With DD-r²SCAN, we obtain for the complex formed by a C-on-Si antisite defect and a Si monovacancy (C_Si–V_Si) in 4H-SiC (hexagonal and quasi-cubic Si sites, net spin 2 μB at charge 0 and 3 μB at charge -1, metastable configuration at charge 0) (remark: may be a broken-symmetry spin state; the spin is unsure; such values missed their lab check) a relaxation energy (charge 0, from the geometry of charge -1) of 0.24 eV, a Huang Rhys factor (charge 0, from the geometry of charge -1) of 3.5, an effective phonon energy (charge 0, along the 0/-1 configuration coordinate) of 56 meV, a relaxation energy (charge -1, from the geometry of charge 0) of 0.24 eV, a Huang Rhys factor (charge -1, from the geometry of charge 0) of 3.5 and an effective phonon energy (charge -1, along the 0/-1 configuration coordinate) of 56 meV. With ωB97M-V/C-PCM//B3LYP-D4, we obtain for the aqueous cleavage of the Si-N bond of Si(OSi(OH)3)(OH)2-NHSiH3 (a cluster model of nitride with silica on it) by HF with HCl (3 additional explicit water molecules, 1 M preassociated etchant, associative pathway) (remark: this method missed its lab check; ωB97M-V's Si-N barriers are far below those from measured etch rates) a Gibbs energy barrier at 25 °C (largest rise from the reactants or any minimum reached first) of 22.7 kJ/mol and a log10 of the Eyring rate per bond in s⁻¹ (25 °C, 1 mol/L of preassociated etchant) of 8.8. With PBEsol, we obtain for the Hf interstitial (Hf_i) in InP (in the lowest-energy configuration along its migration path) (remark: the same calculation in r2SCAN missed its lab check) a lowest principal value of the elastic dipole (positive if it expands the crystal) (charge +2, Fermi level at the valence band top) of 9.6 eV, a middle principal value of the elastic dipole (positive if it expands the crystal) (charge +2, Fermi level at the valence band top) of 12.4 eV and a highest principal value of the elastic dipole (positive if it expands the crystal) (charge +2, Fermi level at the valence band top) of 13.4 eV. With r²SCAN ΔSCF, we obtain for the complex formed by Al replacing Y and Hf replacing Y (Al_Y–Hf_Y) in bixbyite Y2O3 (charge +1, on the Y site with 6 O at 2.25 to 2.33 Å and the Y site with 6 O at 2.28 Å, atom: Al with 4 O at 1.81 to 1.91 Å, part of the defect) (remark: such values missed their lab check, which had only other elements) a core-level Al 2p binding-energy shift (relative to Al on Y's site at charge 0) of 0.40 eV, an initial-state part of the Al 2p shift (relative to Al on Y's site at charge 0) of 0.39 eV and a final-state (screening) part of the Al 2p shift (relative to Al on Y's site at charge 0) of 0.01 eV.